DFT results

Be2Fe(0001) surface [P3m1] was studied in r²SCAN (remark: on the first side of (0001), next to Be, at a higher saddle than the lowest, with the bond at 1.90 Å), where its r2SCAN transition-state energy for N2 dissociation equals 0.50 eV.